Within rigid-ion Morse (force field), SiGe3O8 (Cc, #9) is found to have a ΔE_mix vs. C2/c SiO2 and C2/c GeO2 of 7.122 meV atom⁻¹.